DFT results

According to LDA, thorium dodecaboride (ThB12) (No. 225) (+2.4% biaxial strain in the (111) plane, other dimensions held) has an electronic density of states near the Fermi level (within about 0.4 eV) of 0.135 states/eV per atom, an energy difference ΔE with respect to the unstrained lattice of 18.35 meV per atom and an average in-plane normal stress (+ tensile, − compressive) of 14.28 GPa.

At the PBE level, W3Mo2CrN6 (C2/m) shows an electronic density of states near the Fermi level (within about 0.4 eV) of 0.465 states/eV per atom, a spin polarisation in the vicinity of the Fermi level of 12.84 % and a largest on-site spin moment of 1.996 Bohr magnetons.

At the PBEsol level, lithium vanadium oxide (Li8VO6) (No. 148) (+2.25% biaxial strain in the (0001) plane) (remark: doubtful: the average over energy may be far from the value at the Fermi level itself, and can even change the other way) shows an electronic density of states near the Fermi level (within about 0.4 eV) of 0.242 states/eV per atom.

According to LAK, hafnium tungsten titanium oxide (HfW2TiO8) (No. 47) has an electronic density of states near the Fermi level (within about 0.4 eV) of 0.568 states/eV per atom.

According to PBE, niobium nitride (Nb5N6) (No. 193) (remark: doubtful) has an electronic density of states near the Fermi level (within about 0.4 eV) of 0.294 states/eV per atom.

At the r²SCAN level, lithium iron arsenide (LiFeAs) (No. 129) (no spin) shows an electronic density of states near the Fermi level (within about 0.4 eV) of 0.589 states/eV per atom.

At the r²SCAN level, hafnium tungsten aluminum carbide (Hf2W2AlC3) (No. 164) (+3% biaxial strain in the (0001) plane, other dimensions held) shows an electronic density of states near the Fermi level (within about 0.4 eV) of 0.315 states/eV per atom, an energy difference ΔE with respect to the unstrained lattice of 37.88 meV per atom and an average in-plane normal stress (+ tensile, − compressive) of 14.15 GPa.

According to PBEsol, tantalum molybdenum nitride (Ta5MoN6) (No. 162) has an electronic density of states near the Fermi level (within about 0.4 eV) of 0.304 states/eV per atom.

At the PBE level, Ti3Nb2Cr3N8 (Pm) shows an electronic density of states near the Fermi level (within about 0.4 eV) of 0.424 states/eV per atom, a spin polarisation in the vicinity of the Fermi level of -1.93 % and a largest on-site spin moment of 2.213 Bohr magnetons.

At the r²SCAN level, gallium vanadium carbide (GaVC2) (No. 156) (remark: doubtful: the average over energy may be far from the value at the Fermi level itself, and can even change the other way) shows an electronic density of states near the Fermi level (within about 0.4 eV) of 0.311 states/eV per atom.

According to PBE, tungsten vanadium oxide (WVO4) (No. 14) (no spin) has an electronic density of states near the Fermi level (within about 0.4 eV) of 0.587 states/eV per atom and a relative energy vs. FM start of 84.12 meV per V atom.

According to PBE, lanthanum silicide (La5Si3) (No. 193) has an electronic density of states near the Fermi level (within about 0.4 eV) of 1.058 states/eV per atom.

According to PBEsol, tungsten molybdenum nitride (WMo2N3) (No. 164) (+2% uniaxial strain along [0001], other dimensions held) has an electronic density of states near the Fermi level (within about 0.4 eV) of 0.485 states/eV per atom, an energy difference ΔE with respect to the unstrained lattice of 9.371 meV per atom and a σ (uniaxial, tension positive) of 15.02 GPa.

At the PBEsol level, barium indium aluminum antimonide (Ba10InAl10Sb) (No. 25) shows an electronic density of states near the Fermi level (within about 0.4 eV) of 0.533 states/eV per atom.

At the PBE level, hafnium titanium carbide (HfTi2C3) (No. 12) (+1% uniaxial strain along [100]) (remark: doubtful: the k-mesh, or the interpolation on it, may be too coarse) shows an electronic density of states near the Fermi level (within about 0.4 eV) of 0.164 states/eV per atom.

At the r²SCAN level, silver niobium selenide (Ag3NbSe4) (No. 46) shows an electronic density of states near the Fermi level (within about 0.4 eV) of 0.291 states/eV per atom.